DFT results

* Co1 Ru1 Si8 Zr2 in No. 10, under 2.5 GPa pressure: WC density of states within about 0.4 eV of the Fermi level 0.347 states/eV per atom
* Se10 Sn1 Ta4 in No. 160, (0001) plane strained biaxially by +2.4%, remaining dimensions unchanged: DFT (LDA) (remark: doubtful) density of states within about 0.4 eV of the Fermi level 0.647 states/eV per atom
* Ruddlesden-Popper Sr₃Mo₂O₇ in No. 139: LAK density of states within about 0.4 eV of the Fermi level 0.379 states/eV per atom
* Co4 Fe3 Ni2 Si3 in No. 164, under biaxial strain of +2% in the (0001) plane: DFT-PBE density of states within about 0.4 eV of the Fermi level 0.857 states/eV per atom, spin polarisation near the Fermi level -50.36 %, largest spin moment on one atom 2.805 μB, energy relative to the unstrained cell 7.641 meV/atom, mean in-plane stress, positive in tension 5.996 GPa
* ordered MoS₀.₈Se₁.₂ in No. 164, cell parameters taken from Sn₅S₄Se₆: DFT-r2SCAN density of states within about 0.4 eV of the Fermi level 0.624 states/eV per atom, spin polarisation near the Fermi level 95.24 %, largest spin moment on one atom 2.063 μB
* Cd1 Mg1 Ni1 O3 in No. 63: DFT-PBEsol density of states within about 0.4 eV of the Fermi level 0.297 states/eV per atom, spin polarisation near the Fermi level -44.34 %, largest spin moment on one atom 1.191 μB
* Ag9 Au1 In2 in No. 65, under biaxial strain of +1.2% in the (001) plane: DFT-PBE density of states within about 0.4 eV of the Fermi level 0.298 states/eV per atom, mean in-plane stress, positive in tension 0.562 GPa
* LaThW2B8 in Amm2: r²SCAN+D3(BJ)-ATM+SOC density of states within about 0.4 eV of the Fermi level 0.233 states/eV per atom
* ordered Al₁.₅Ga₁.₅N₂As in No. 156: DFT (LDA) density of states within about 0.4 eV of the Fermi level 0.138 states/eV per atom
* B2NAs in P3m1, at 2 GPa: DFT (LDA) density of states within about 0.4 eV of the Fermi level 0.175 states/eV per atom
* Ge2 Te5 Y2 in No. 156, P3m1-ordered, unlike-pair fraction 36%: optB88-vdW density of states within about 0.4 eV of the Fermi level 0.213 states/eV per atom
* Au1 O2 V1 in No. 166, magnetic moments reversed on every other (0001) plane: PBE+D3(BJ) density of states within about 0.4 eV of the Fermi level 0.489 states/eV per atom, largest spin moment on one atom 0.770 μB, energy relative to the ferromagnetic start 0.97 meV per V atom